B11 TiAu [P4/nmm], +2.4% uniaxial strain along [001]; rev-vdW-DF2 (remark: without LO-TO splitting); highest Γ-point phonon frequency: 281 cm^-1
tetragonal CuHf2P3 [P-4m2, No. 115]; HSE (remark: without LO-TO splitting); highest Γ-point phonon frequency: 331 cm^-1
trigonal CdHg3Zn2S6 [P3m1, No. 156]; Stillinger-Weber (force field) (remark: without LO-TO splitting); highest Γ-point phonon frequency: 445 cm^-1
rhombohedral Na7TaO6 [R3, No. 146]; GGA-PBEsol (remark: without LO-TO splitting); highest Γ-point phonon frequency: 663 cm^-1
C15 TiCr2; HSE (remark: without LO-TO splitting); highest Γ-point phonon frequency: 409 cm^-1
HfSiS4 [I41/amd]; MACE-MPA-0 (machine-learned potential) (remark: without LO-TO splitting); highest Γ-point phonon frequency: 521 cm^-1
SrPtZn [P63/mmc], on the lattice of BaPtZn; HSE12 (remark: without LO-TO splitting); highest Γ-point phonon frequency: 164 cm^-1
tetragonal Y3Au2In [P4/mmm, No. 123], -1% biaxial strain parallel to (100); r²SCAN (remark: without LO-TO splitting); highest Γ-point phonon frequency: 171 cm^-1
ZrCuAg2 [I4/mmm]; SevenNet-l3i5 (machine-learned potential) (remark: without LO-TO splitting); highest Γ-point phonon frequency: 176 cm^-1
tetragonal Ti2Sn [I4/mmm, No. 139]; MACE-MPA-0 (machine-learned potential) (remark: without LO-TO splitting); highest Γ-point phonon frequency: 235 cm^-1
orthorhombic In3Al2As2Sb3 [Imm2, No. 44]; r²SCAN (remark: without LO-TO splitting); highest Γ-point phonon frequency: 335 cm^-1
tetragonal Ge3C [P-4m2, No. 115]; optPBE-vdW (remark: without LO-TO splitting); highest Γ-point phonon frequency: 526 cm^-1
monoclinic Mg3VO4 [P2/c, No. 13]; HSE (remark: without LO-TO splitting); highest Γ-point phonon frequency: 599 cm^-1
CuAgAl2C2O2Cl8 [P1]; r²SCAN+D3(BJ) (remark: without LO-TO splitting); highest Γ-point phonon frequency: 2200 cm^-1
orthorhombic Ti4LiCu [Cmmm, No. 65], with the lattice vectors of Zr4LiCu; PET-OMat-S (machine-learned potential) (remark: without LO-TO splitting); highest Γ-point phonon frequency: 337 cm^-1
NiNb [P21/m]; r²SCAN (remark: without LO-TO splitting); highest Γ-point phonon frequency: 252 cm^-1